LaTeF in #187
functional: r²SCAN
energy of formation: -3.07 eV per atom